Calculated properties

Within MACE-MPA-0 (machine-learned potential), SrCu2SiSe4 (#23) is found to have a formation energy of -0.73 eV/atom.
Ru5Si3 (Cmmm) was studied in GGA-PBEsol, where its formation energy equals -0.37 eV/atom.
NiPtAl2 (#123) was studied in HSE (remark: doubtful: it includes the strain energy of another functional's geometry), where its formation energy equals -0.91 eV/atom.
Within r²SCAN, SrBF5 (#31) is found to have a formation energy of -3.62 eV/atom.
Within r²SCAN, Ta2Ir3Co3 (#187) is found to have a formation energy of -0.38 eV/atom.
Within r²SCAN, PbCdSn4S6 (#10) is found to have a formation energy of -0.48 eV/atom.
Ag2GaBiGeO6 (#5) was studied in r²SCAN, where its formation energy equals -1.20 eV/atom.
Within r²SCAN, CsK2Au3Sb2 (R-3m) is found to have a formation energy of -0.58 eV/atom.